Simulation summary

Compound  Space group  Theory  Remark  ΔH$_{mix}$ relative to K$_{3}$B$_{2}$Ta$_{3}$O$_{12}$ (P$\bar{6}$2m) and Rb$_{3}$B$_{2}$Ta$_{3}$O$_{12}$ (P$\bar{6}$2m) [meV/atom]
Rb$_{2}$KB$_{2}$Ta$_{3}$O$_{12}$  #38  LDA  doubtful: it includes the strain energy of another functional's geometry  0.375
RbK₂B₂Ta₃O₁₂  Amm2, #38  HSEsol  doubtful: it includes the strain energy of another functional's geometry  0.315